MACE-MPA-0+D3(BJ) (machine-learned potential) run on ordered Sc0.6In0.4N in R-3m, (0001) plane strained biaxially by +0.75% finished: volume per atom = 11.9 Å^3/atom
GLLB-SC run on TiGeO4 in Pmmm, -1% [100] uniaxial strain finished: calculated Eg^dir = 3.262 eV
GFN1-xTB (tight binding) run on ordered Si0.75Sn0.25 in P-4m2, (001) plane strained biaxially by +0.8% finished: E_strained − E_unstrained = 0.933 meV/atom, mean biaxial stress (tension positive) = 0.739 GPa
GW (G0W0 from PBE) run on C2Si in P3m1, (0001) plane strained biaxially by -3.6% finished: calculated bandgap energy = 1.69 eV
GFN1-xTB (tight binding) run on PbSi4C2Ge3 in R3m, (0001) plane strained biaxially by -2.4% finished: DOS near EF (about ±0.2 eV) = 0.308 states/eV per atom
SevenNet-l3i5 (machine-learned potential) run on NiAg in R-3m finished: volume per atom = 14.7 Å^3/atom
GFN1-xTB (tight binding) run on gamma-CuI, (111) plane strained biaxially by -1% finished: hole effective mass (harmonic mean over directions) = 0.800 m₀, E_strained − E_unstrained = 1.687 meV/atom, mean biaxial stress (tension positive) = -0.894 GPa; vs measured: unstrained CuI (F-43m): hole mass = 1.4 m_e (from emission band temperature shift, exciton-electron collision emission)
AM05 run on BaSrZrTiO6 in P4/nmm finished: calculated bandgap energy = 2.36 eV
PET-OMAD-S (machine-learned potential) run on Mg3SnSe2Te2 in Pmmm, +2.25% uniaxial strain along [001] finished: volume per atom = 24.8 Å^3/atom
SevenNet-l3i5 (machine-learned potential) run on YSi2TaO8 in I-4m2 (remark: without LO-TO splitting) finished: ω_max(Γ) = 1036 1/cm
DFT (PBEsol) run on Rb4HgP2 in R-3m, lattice fixed to that of K4HgP2 finished: lowest optical-branch frequency at the BZ center (negative for an imaginary mode) = 39.93 1/cm
DFT (PBE) run on ordered Hf0.5Zr0.5Se2 in P21/m, ε = -3% along [100], all other strain components zero finished: hole effective mass (harmonic mean over directions) = 0.279 m₀, E_strained − E_unstrained = 7.935 meV/atom, σ_uniaxial (tensile > 0) = -3.550 GPa
r²SCAN+D4 run on senarmontite (Sb2O3), (001) plane strained biaxially by +1% (remark: doubtful) finished: hole effective mass (harmonic mean over directions) = 2.035 m₀
GLLB-SC run on ordered Ge0.3125Si0.6875 in Pm, (001) plane strained biaxially by -0.5% finished: hole effective mass (harmonic mean over directions) = 0.185 m₀
PET-OMat-S (machine-learned potential) run on FeCoMn in P3m1 finished: volume per atom = 10.3 Å^3/atom
PET-OMAD-S (machine-learned potential) run on InGaPSb in Pmm2 finished: volume per atom = 26.8 Å^3/atom